{"formula": "rhombohedral Cd₂Hg₂SeTe₃", "sg": "R3m", "case": "(112̄0) slab, 11.6 Å film", "xc": "DFT-r2SCAN", "surface energy [J m⁻²]": 0.2}